[r2SCAN meta-GGA] hcp Ru(0001) / 7 atomic planes of N-terminated WC-type TaN(0001) / hcp Ru(0001) junction, stacking sequence from the bottom, 16:13:16 surface-cell match, coherency strain at most 1.4%, relative azimuthal rotation of close-packed rows between neighbours 14° then 14° (remark: an idealized interface): net Bader charge per unit area of the lower Ru = 5.0 e/nm², TaN net Bader charge per unit interface area = -10.0 e/nm², net Bader charge per unit area of the upper Ru = 5.0 e/nm²
[r2SCAN meta-GGA] MnP-type PdSi(010) with 8.0 O atoms per nm², deposited at random and annealed, mean of 2 samples, 137 Å² surface cell: mean length of the Pd–O bonds joining the added atoms to the substrate = 2.35 Å, mean length of the Si–O bonds joining the added atoms to the substrate = 1.65 Å
[optB88-vdW//r2SCAN+rVV10] amorphous Si3N4 with surface densities of 4.3 NH2 and 4.3 NH per nm², reaction Ru(chd)(CO)3 → Ru(chd)(CO)2* + CO (Ru(chd)(CO)3 = tricarbonyl(1,3-cyclohexadiene)ruthenium) at a full inhibitor layer of acetic acid (bound by AcOH + NH2* → C2H3O2* + NH3; 4.3 per nm²), less one molecule per cell,, 1.16 nm² supercell (remark: not checked against measurements; its edge-sharing tetrahedra may be unusually reactive; one patch of a glass that a learned potential made; the slab has a lower form): ΔEr for forming the adsorbed products from the non-interacting reactants = 0.20 eV, overall reaction energy, separated reactants to separated products = 0.58 eV
[r2SCAN+rVV10//rev-vdW-DF2] scission of surface-bound CH3NH into surface-bound CH3 and NH on Rh(111) (remark: the same calculation in rev-vdW-DF2 missed its lab check; the slab's lower magnetic state isn't used): reaction barrier measured from the adsorbed reactant = 1.47 eV
[rev-vdW-DF2 on r2SCAN+rVV10 geometries] ZrO2 with an amorphous structure, reaction Zr-O + H2O → Zr-OH + H-O of one molecule with one Zr-O bond, one site picked for a low-lying product, d(Zr–O) = 1.96 Å, ∠Zr–O–Zr = 146°, attacked Zr bound to 6 O, leaving O to 2 Zr (remark: not checked against measurements; a learned potential made the glass; other bonds change too; the search is unsure in glasses with a metal): energy of the unreacted molecule adjacent to the bond vs. the isolated molecule and guest-free glass = -0.67 eV
[HSE06 hybrid DFT] 4H-SiC [P63mc], Pt on Si's site, on the 2b site with 4 C neighbours at a mean 1.89 Å: dNN(Pt–C) at q = -1 = 2.07 Å, Pt off-site displacement, q = -1 = 0.02 Å, dNN(Pt–C) at q = -2 = 2.08 Å, Pt off-site displacement, q = -2 = 0.03 Å
[CCSD(T)//ωB97X-D3(BJ)] the gas-phase dissociative electron attachment e⁻ + SiH3(OAc) → SiH3 + OAc⁻ (remark: not checked against measurements): thermochemical threshold at 0 K = 1.67 eV
[r2SCAN meta-GGA] NiSi [Pnma], Y on Si's site, rich limits set by the pure elements or spontaneous vacancies, ignoring other compounds (remark: not checked against measurements): dissolution energy of Y from bulk Y (Ni-rich) = 0.22 eV, dissolution energy of Y from bulk Y (Si-rich) = 1.17 eV
[RPBE] Ge (germanium) [Fd-3m], stretched along [100], otherwise unconstrained (remark: the same calculation in r2SCAN missed its lab check): ideal strength in tension (first peak of the true stress vs. strain curve) = 13.4 GPa
[rev-vdW-DF2] inward carbon diffusion at Al3Ti(110) (Al-terminated), carbon at 1.4 atoms per nm², moving from its lowest energy minimum at depths up to 2.15 Å to its lowest at depths of 2.15 to 4.3 Å (remark: not checked against measurements; a whole plane shifted sideways, so it may depend on the slab's size): frequency prefactor evaluated at 300 °C = 9e+12 s⁻¹
[LAK on r2SCAN geometries] low-density amorphous InGaZnO4 (5.53 g/cm³), O atom (bonded to 2 Ga and 1 Zn; 2.44 Å from the defect) at interstitial H (charge +1; as a hydroxyl; nearest metals In at 2.6 Å, Ga at 2.6 Å, In at 3.0 Å, Ga at 3.0 Å and Zn at 3.5 Å) (remark: such values missed their lab check; a learned potential made the glass; includes a lasting rearrangement of the glass): NQCC C_Q for ¹⁷O = 4.64 MHz
[DFT-LDA] perovskite (SrTiO3)_4 containing 1 Sr-site La and 1 Ti-site Al, energetically most favorable arrangement found, (001) epilayer at -3% biaxial strain, P2 space group, pseudocubic frame with a ≤ b (remark: the same calculation in PBEsol on the r2SCAN+rVV10 structure missed its lab check; for one orientation of the dopants): ion-clamped dielectric constant in the a direction = 5.69, ε∞ along b = 5.82, ε∞ (E ∥ c) = 5.61